Calculated properties

PBEsol gives Li incorporated on the Ag sublattice (Li_Ag) (next to 2 Ag and 10 Au) in Ag3Au13 in Amm2 (1-in-6 replacement) (remark: doubtful) a near-Fermi-level density of states (DOS, window half-width ≈ 0.4 eV) of 0.273 states/eV per atom. PBEsol gives a (100)-oriented Pd2Ca4N surface in I4/mmm (9.3-Å-thick slab) an electron work function of 2.8 eV. r2SCAN+SOC predicts that a (100)-oriented La5P4S surface in I4/mmm (8.4-Å-thick slab) (remark: doubtful: it includes the strain energy of another functional's geometry) has a surface energy per unit area of 1.2 J/m². r2SCAN gives W incorporated on the Si sublattice (W_Si) in gamma-Nb5Si3 (8.33% W-doped) a cell length a of 7.560 Å, a unit cell dimension c of 5.272 Å, a doped-site bond distance d_avg, averaged over the 11 nearest neighbours of 2.788 Å and a ΔV/V (per-atom volumes) of 1.220 %. HSE06 gives Pd2AuIn in P4/mmm a near-Fermi-level density of states (DOS, window half-width ≈ 0.4 eV) of 0.169 states/eV per atom. PBEsol predicts that Ti2HfC2N in I4mm has a formation energy from the elements of -1.2 eV atom⁻¹. HSE06 predicts that the neutral Ir vacancy (V_Ir) in Cu3Au-type Ir3Sc (simulation box of 32 atoms) has a near-Fermi-level density of states (DOS, window half-width ≈ 0.4 eV) of 0.657 states/eV per atom. PBEsol gives neutral Ta on the Ru site (Ta_Ru) in Ru2TaTi3 in P4/mmm (24-atom supercell, elemental reference states) a formation energy E_f of 2.2 eV.